Calculated properties

r²SCAN+rVV10 gives the reaction HfCp(NMe2)3 → Hf(C5H5)(NMe2)2* + NMe2* (HfCp(NMe2)3 = (cyclopentadienyl)tris(dimethylamido)hafnium) at a full inhibitor layer of acetylacetone (enol) (bound by Hacac → C5H7O2* + ½ H2; 2.5 per nm²) on Ru (0001), bare (1.57 nm² surface unit cell) (remark: an unconfirmed saddle; the inhibitors move aside, over an unknown barrier) an atoms-in-molecules (AIM) charge of the reacting Ru atom at the transition state of 0.19 e, an atoms-in-molecules (AIM) charge of the reacting Hf atom at the transition state of 2.40 e and an atoms-in-molecules (AIM) charge of the reacting N atom at the transition state of -1.08 e.